Calculated properties

Compound & System & Theory & Remark & Barrier for the forward reaction [eV] & Barrier height for the reverse reaction [eV] \\
\hline
interface model 3 of SiO2 on Si(001) & Si dangling bond (backed by three Si, a centre of the Pb family) near the interface, 0.9 Å into the Si from interface 1, total charge 0, reaction: Si-F → bare Si + F in a nearby bond & DFT-r2SCAN & one path at one site in one model; more than one step, with one saddle converged; a lower spin state wasn't relaxed; not checked against measurements & 2.85 & 1.13 \\